DFT results

Within HSE06 on r2SCAN geometries, an O atom (bonded to 3 Ga at 1.85 to 2.02 Å) in amorphous Ga-Zn oxide (Ga:Zn = 5:1) (defect-free, quenched sample 3) (remark: such values missed their lab check; a learned potential made the glass) is found to have a ¹⁷O C_Q of 5.02 MHz.

An O atom (bonded to 2 Ga and 1 Zn; 3.74 Å from the defect) at an O vacancy (charge +2; the missing O was bonded to 2 Ga and 1 Zn; nearest metals Zn at 2.2 Å, In at 2.5 Å, Ga at 2.7 Å, Ga at 3.0 Å and Zn at 3.2 Å) in amorphous In-Ga-Zn oxide (In:Ga:Zn = 2:3:1) was studied in DFT (r2SCAN) (remark: such values missed their lab check; a learned potential made the glass), where its ¹⁷O C_Q equals 5.57 MHz and its quadrupolar asymmetry parameter η_Q equals 0.79.

Within LAK on r2SCAN geometries, an O atom (bonded to 3 In and 1 Ga; 3.83 Å from the defect) at interstitial H (charge -1; as H on metal; nearest metals Ga at 1.7 Å, In at 2.2 Å, In at 2.8 Å, Ga at 2.9 Å and Ga at 3.1 Å) in amorphous In-Ga mixed oxide with a molar In-to-Ga ratio of 2:1 (remark: such values missed their lab check; a learned potential made the glass; the structure isn't a minimum in HSE06; usually not the lowest form at this charge) is found to have a ¹⁷O C_Q of -0.96 MHz.

Within HSE06 on r2SCAN geometries, an O atom (bonded to 2 In and 1 Zn at 1.94 to 2.11 Å) in melt-quenched amorphous InGaZnO4 (quench rate 3 K/ps) (non-defective cell, melt-quench realization 6) (remark: such values missed their lab check; a learned potential made the glass) is found to have a ¹⁷O C_Q of 5.70 MHz.

An O atom (bonded to 2 In and 1 Zn; 3.50 Å from the defect) at an O vacancy holding two H (charge +2; as one H on metal and a hydroxyl; the missing O was bonded to 3 In; nearest metals In at 1.9 Å, In at 2.3 Å, In at 2.7 Å, Zn at 3.3 Å and Zn at 3.4 Å) in amorphous In-Zn mixed oxide with a molar In-to-Zn ratio of 1:1 was studied in DFT (r2SCAN) (remark: such values missed their lab check; a learned potential made the glass; includes a lasting rearrangement of the glass), where its ¹⁷O C_Q equals 5.24 MHz and its quadrupolar asymmetry parameter η_Q equals 0.17.

An O atom (bonded to 2 Ga and 2 Zn; 3.39 Å from the defect) at an O vacancy (charge +2; the missing O was bonded to 2 Ga and 1 Zn; nearest metals Ga at 1.9 Å, Ga at 2.1 Å, Zn at 2.5 Å, Ga at 3.4 Å and Ga at 3.5 Å) in amorphous Ga-Zn mixed oxide with a molar Ga-to-Zn ratio of 2:1 was studied in LAK on r2SCAN geometries (remark: such values missed their lab check; a learned potential made the glass), where its ¹⁷O C_Q equals 1.05 MHz.

An O atom (bonded to 1 In and 3 Zn; 2.61 Å from the defect) at an O vacancy holding one H (charge -1; as H on metal; the missing O was bonded to 1 In and 2 Zn; nearest metals Zn at 1.2 Å, In at 1.8 Å, Zn at 2.0 Å, Zn at 3.2 Å and Zn at 3.3 Å) in amorphous InGaZnO_x (In/Ga/Zn molar ratio 2/1/3) was studied in HSE06 on r2SCAN geometries (remark: such values missed their lab check; a learned potential made the glass; it may ionize in a larger cell; metals trap two of the electrons, and in HSE06 such forms are almost never as stable as charge +1), where its ¹⁷O C_Q equals -2.87 MHz.

An O atom (bonded to 3 In and 1 Ga; 2.79 Å from the defect) at an O vacancy holding two H (charge 0; as two H on metals; the missing O was bonded to 1 In and 2 Ga; nearest metals Ga at 2.0 Å, In at 2.0 Å, Ga at 2.4 Å, Ga at 3.0 Å and Ga at 3.2 Å) in amorphous In-Ga mixed oxide with a molar In-to-Ga ratio of 1:5 was studied in LAK on r2SCAN geometries (remark: such values missed their lab check; a learned potential made the glass), where its ¹⁷O C_Q equals 3.16 MHz.

Within DFT (r2SCAN), an O atom (bonded to 2 In, 1 Ga and 1 Zn; 3.26 Å from the defect) at an O vacancy (charge +2; the missing O was bonded to 1 In, 1 Ga and 1 Zn; nearest metals In at 2.2 Å, Ga at 2.5 Å, Zn at 2.7 Å, Zn at 2.7 Å and In at 3.5 Å) in amorphous InGaZnO_x (In/Ga/Zn molar ratio 3/2/1) (remark: such values missed their lab check; a learned potential made the glass) is found to have a ¹⁷O C_Q of -2.26 MHz and a quadrupolar asymmetry parameter η_Q of 0.62.

Within HSE06 on r2SCAN geometries, an O atom (bonded to 2 In and 2 Zn at 2.01 to 2.42 Å) in amorphous In-Zn mixed oxide with a molar In-to-Zn ratio of 2:1 (non-defective cell, melt-quench realization 8) (remark: such values missed their lab check; a learned potential made the glass) is found to have a ¹⁷O C_Q of -2.59 MHz.

An O atom (bonded to 1 Ga and 2 Zn; 3.90 Å from the defect) at interstitial H (charge +1; as a hydroxyl; nearest metals Ga at 2.4 Å, Ga at 2.5 Å, Zn at 2.8 Å, In at 3.4 Å and Zn at 3.5 Å) in amorphous InGaZnO_x (In/Ga/Zn molar ratio 1/3/6) was studied in LAK on r2SCAN geometries (remark: such values missed their lab check; a learned potential made the glass), where its ¹⁷O C_Q equals 4.93 MHz.

An O atom (bonded to 2 In and 2 Zn; 3.16 Å from the defect) at an O vacancy (charge +2; the missing O was bonded to 3 In and 1 Zn; nearest metals In at 2.0 Å, Zn at 2.3 Å, In at 2.4 Å, In at 2.7 Å and In at 3.5 Å) in amorphous In-Zn mixed oxide with a molar In-to-Zn ratio of 1:3 was studied in LAK on r2SCAN geometries (remark: such values missed their lab check; a learned potential made the glass; includes a lasting rearrangement of the glass), where its ¹⁷O C_Q equals 2.41 MHz.

An O atom (bonded to 4 In at 2.13 to 2.23 Å) in amorphous InGaZnO_x (In/Ga/Zn molar ratio 3/1/1) (non-defective cell, melt-quench realization 5) was studied in DFT (r2SCAN) (remark: such values missed their lab check; a learned potential made the glass; the sign means little, as η is near 1), where its ¹⁷O C_Q equals -1.59 MHz and its quadrupolar asymmetry parameter η_Q equals 0.90.

An O atom (bonded to 3 In; 2.33 Å from the defect) at interstitial H (charge -1; as H on metal; nearest metals Ga at 1.6 Å, In at 2.3 Å, In at 3.0 Å, Ga at 3.4 Å and In at 3.5 Å) in amorphous In-Ga mixed oxide with a molar In-to-Ga ratio of 3:1 was studied in HSE06 on r2SCAN geometries (remark: such values missed their lab check; a learned potential made the glass; usually not the lowest form at this charge; includes a lasting rearrangement of the glass), where its ¹⁷O C_Q equals 6.53 MHz.

Within LAK on r2SCAN geometries, an O atom (neighbours Ga at 1.83 Å (which has 4 O), Ga at 1.86 Å (4 O), Ga at 1.96 Å (6 O); 3.93 Å from the defect) at an O vacancy with one H 2.4 Å away (charge -1; as H on metal; the missing O was bonded to 4 Ga; the metals nearest to the vacant site are Ga at 1.2 Å, Ga at 1.5 Å, Ga at 3.2 Å, Ga at 3.4 Å and Ga at 3.4 Å) in amorphous Ga2O3 (remark: such values missed their lab check; a learned potential made the glass; metals trap two of the electrons) is found to have a ¹⁷O C_Q of 3.53 MHz and a quadrupolar asymmetry parameter η_Q of 0.62.

An O atom (bonded to 2 Ga and 1 Zn; 3.14 Å from the defect) at an O vacancy (charge +2; the missing O was bonded to 1 Ga and 3 Zn; nearest metals Ga at 2.0 Å, Zn at 2.1 Å, Zn at 2.6 Å, Zn at 2.7 Å and Ga at 3.2 Å) in amorphous Ga-Zn mixed oxide with a molar Ga-to-Zn ratio of 1:5 was studied in LAK on r2SCAN geometries (remark: such values missed their lab check; a learned potential made the glass), where its ¹⁷O C_Q equals 4.44 MHz.

Within DFT (r2SCAN), an O atom (bonded to 2 In and 2 Zn; 2.95 Å from the defect) at interstitial H (charge +1; as a hydroxyl; nearest metals Zn at 2.4 Å, Zn at 2.5 Å, Zn at 2.5 Å, Zn at 2.7 Å and In at 3.2 Å) in amorphous In-Ga-Zn oxide (In:Ga:Zn = 1:1:4) (remark: such values missed their lab check; a learned potential made the glass) is found to have a ¹⁷O C_Q of 2.05 MHz and a quadrupolar asymmetry parameter η_Q of 0.59.

An O atom (bonded to 3 Ga; to 2 Ga without the defect; 2.34 Å from the defect) at interstitial H (charge -1; as H on metal; nearest metals Ga at 1.6 Å, Ga at 1.6 Å, Ga at 2.5 Å, Ga at 3.1 Å and Ga at 3.3 Å) in amorphous InGaZnO_x (In/Ga/Zn molar ratio 1/4/1) was studied in LAK on r2SCAN geometries (remark: such values missed their lab check; a learned potential made the glass; usually not the lowest form at this charge; includes a lasting rearrangement of the glass), where its ¹⁷O C_Q equals 3.80 MHz.

An O atom (bonded to 1 In and 3 Zn; 3.77 Å from the defect) at an O vacancy with one H 2.6 Å away (charge -1; as H on metal; the missing O was bonded to 2 In and 2 Zn; the metals nearest to the vacant site are In at 1.6 Å, In at 1.9 Å, Zn at 2.6 Å, Zn at 2.7 Å and Zn at 2.9 Å) in amorphous In-Ga-Zn oxide (In:Ga:Zn = 5:1:6) was studied in HSE06 on r2SCAN geometries (remark: such values missed their lab check; a learned potential made the glass; it may ionize in a larger cell; metals trap two of the electrons, and in HSE06 such forms are almost never as stable as charge +1), where its ¹⁷O C_Q equals -3.59 MHz.

An O atom (bonded to 4 Zn; 3.13 Å from the defect) at an O vacancy (charge 0; the missing O was bonded to 2 Ga and 2 Zn; nearest metals Ga at 1.5 Å, Zn at 1.5 Å, Ga at 1.9 Å, Zn at 2.9 Å and Ga at 3.5 Å) in amorphous Ga-Zn mixed oxide with a molar Ga-to-Zn ratio of 1:2 was studied in HSE06 on r2SCAN geometries (remark: such values missed their lab check; a learned potential made the glass), where its ¹⁷O C_Q equals -2.59 MHz.

An O atom (bonded to 1 In and 2 Ga at 1.82 to 2.15 Å) in amorphous InGaZnO_x (In/Ga/Zn molar ratio 1/3/2) (non-defective cell, melt-quench realization 6) was studied in DFT (r2SCAN) (remark: such values missed their lab check; a learned potential made the glass), where its ¹⁷O C_Q equals 4.22 MHz and its quadrupolar asymmetry parameter η_Q equals 0.63.

Within LAK on r2SCAN geometries, an O atom (bonded to 2 In and 1 Ga; 3.17 Å from the defect) at an O vacancy holding one H (charge -1; as H on metal; the missing O was bonded to 2 In and 2 Ga; nearest metals Ga at 2.3 Å, In at 2.3 Å, Ga at 2.5 Å, In at 2.7 Å and Ga at 2.8 Å) in amorphous In-Ga mixed oxide with a molar In-to-Ga ratio of 1:1 (remark: such values missed their lab check; a learned potential made the glass; it may ionize in a larger cell; metals trap two of the electrons, and in HSE06 such forms are almost never as stable as charge +1) is found to have a ¹⁷O C_Q of 4.40 MHz.

An O atom (bonded to 2 Ga and 1 Zn; 3.35 Å from the defect) at an O vacancy (charge 0; the missing O was bonded to 1 Ga and 3 Zn; nearest metals Zn at 1.5 Å, Zn at 1.6 Å, Zn at 1.9 Å, Ga at 1.9 Å and Zn at 3.7 Å) in amorphous Ga-Zn mixed oxide with a molar Ga-to-Zn ratio of 1:1 was studied in LAK on r2SCAN geometries (remark: such values missed their lab check; a learned potential made the glass), where its ¹⁷O C_Q equals 4.66 MHz.

An O atom (bonded to 1 In, 1 Ga and 2 Zn at 1.92 to 2.19 Å) in amorphous InGaZnO_x (In/Ga/Zn molar ratio 1/2/1) (non-defective cell, melt-quench realization 6) was studied in HSE06 on r2SCAN geometries (remark: such values missed their lab check; a learned potential made the glass), where its ¹⁷O C_Q equals -1.95 MHz.